DFT results

We ran r²SCAN on tetragonal ScTi₂SnC (space group P4/mmm, no. 123) and found that its per-atom electron population of the occupied Sc(3d) states is 2.0, its occupied Sc 3d band centre relative to E_F is -2.56 eV, its per-atom electron population of the occupied Ti(3d) states is 2.9, its occupied Ti 3d band centre relative to E_F is -2.09 eV, its per-atom electron population of the occupied Sn(5s) states is 1.4 and its occupied Sn 5s band centre relative to E_F is -8.41 eV.

We ran r²SCAN on rhombohedral Au₅Sn₄Sb (space group R-3m, no. 166) and found that its B_0 is 84 GPa.